Calculated properties

orthorhombic SbAsSe<sub>3</sub> [#62]
functional: r2SCAN+rVV10
theoretical min. direct gap: 0.71 eV
bandgap calculated with spin–orbit coupling (SOC): 0.63 eV

orthorhombic CsK<sub>2</sub>AuO<sub>2</sub> [#62]
functional: r2SCAN
square root of the a-axis mean-square displacement of Au at 298 K: 0.118 Å
Au rms displacement from equilibrium along b, ⟨u_b²⟩^(1/2), at 298 K: 0.119 Å
√⟨u_c²⟩ of Au at 298 K: 0.129 Å
square root of the a-axis mean-square displacement of O at 298 K: 0.140 Å
O rms displacement from equilibrium along b, ⟨u_b²⟩^(1/2), at 298 K: 0.160 Å
√⟨u_c²⟩ of O at 298 K: 0.147 Å

monoclinic La<sub>4</sub>N<sub>2</sub>Se<sub>2</sub>S [#12]
functional: r2SCAN + SOC
remark: The undoped crystal's own electrons and holes change the coefficient by 10 μV/K or more up to 10¹⁸ per cm³ at 900 K, and the second set's often at heavier doping and lower temperature too. Those values hang on the gap, and on giving electrons and holes the same relaxation time. r2SCAN usually makes a gap too narrow. HSE06 gives these bands a gap of 1.62 eV
n<sub>i</sub> at 600 K: 1.4e+15 cm^-3
n<sub>i</sub> at 900 K: 1.3e+17 cm^-3

AuOF [R-3], at 300 K
functional: r2SCAN
50% quantile of the κ<sub>L</sub>-weighted phonon frequency distribution: 24 cm-1
90% quantile of the κ<sub>L</sub>-weighted phonon frequency distribution: 62 cm-1

Cs2PdBi2 [Cmcm]
functional: r2SCAN+rVV10
remark: without LO-TO splitting
highest-frequency Γ mode without LO–TO splitting: 194 cm-1

rubidium hexachloroplatinate [Fm-3m], valence-band holes
functional: r2SCAN + SOC
maximum PF/τ at 300 K: 13 ×10¹⁰ W/(m K² s)
maximum PF/τ at 600 K: 15 ×10¹⁰ W/(m K² s)
maximum PF/τ at 900 K: 14 ×10¹⁰ W/(m K² s)

tetragonal Hf<sub>2</sub>Pd<sub>2</sub>AlSb [#122], 3d core orbital of antimony, reference: antimony, in space group 166
functional: r2SCAN
electron binding energy with the valence band edge E<sub>v</sub> taken as zero: 527.96 eV
XPS binding energy shift: -0.24 eV
initial-state core-level shift: -0.62 eV
BE shift due to core-hole screening: 0.38 eV

triclinic Dy<sub>2</sub>CuGe<sub>4</sub>O<sub>12</sub> [#2]
functional: r2SCAN and HSE06
ε(0): 8